Q: What does CCSD(T)//ωB97X-D3(BJ) give for the gas-phase silylation TiCl4 + Si2H6 → Ti(SiH3)Cl3 + SiH3Cl (remark: not checked against measurements)?
A: The enthalpy change of the reaction at 298 K is 68.1 kJ mol⁻¹.

Q: What does r2SCAN-D4//ωB97X-D3(BJ) give for the metathesis reaction WF$_{6}$ + SiCl$_{4}$ → WClF$_{5}$ + SiCl$_{3}$F in the gas phase (remark: not checked against measurements)?
A: The enthalpy change of the reaction at 298 K is -15.5 kJ mol⁻¹.

Task: estimate the CCSD(T)//ωB97X-D3(BJ) result for the metathesis reaction TiBr$_{4}$ + SiH$_{2}$Cl$_{2}$ → TiBr$_{3}$Cl + SiH$_{2}$BrCl in the gas phase (remark: not checked against measurements).
Answer: enthalpy change of the reaction at 298 K 8.3 kJ mol⁻¹

Q: What does PBE0-D3(BJ)//ωB97X-D3(BJ) give for the metathesis reaction IrCl(CO)$_{3}$ + BH$_{3}$ → IrH(CO)$_{3}$ + BH$_{2}$Cl in the gas phase (remark: not checked against measurements)?
A: The enthalpy change of the reaction at 298 K is -35.3 kJ mol⁻¹.

Task: estimate the ωB97M(2)//PBE0-D3(BJ) result for the gas-phase reaction Al(CH3CH(CH2)CH3)2(EtCp) → Al(CH3CH(CH2)CH3)(EtCp) + CH3CH(CH2)CH3 (remark: not checked against measurements).
Answer: reaction enthalpy Δ$_{r}$H at T = 298 K 316.9 kJ mol⁻¹

Q: What does optB88-vdW//PBE0-D3(BJ) give for the gas-phase reaction Si(CH3)3(OCH(CH2N(CH3)2)(CH3)) → Si(CH3)3(OC(CH2)(CH3)) + HN(CH3)2 (remark: not checked against measurements)?
A: The reaction enthalpy Δ$_{r}$H at T = 298 K is 56.7 kJ mol⁻¹.

Task: estimate the r2SCAN-D4//PBE0-D3(BJ) result for the gas-phase reaction Hf(NMe2)3(OEt) → HfH(NMe2)3 + MeCHO (remark: not checked against measurements).
Answer: reaction enthalpy ΔH$_{r}$ at T = 298 K 231.1 kJ mol⁻¹

Task: estimate the ωB97M(2)//PBE0-D3(BJ) result for the gas-phase reaction Al(CH3)I2 → AlI + CH3I (remark: not checked against measurements).
Answer: reaction enthalpy Δ$_{r}$H at T = 298 K 254.9 kJ mol⁻¹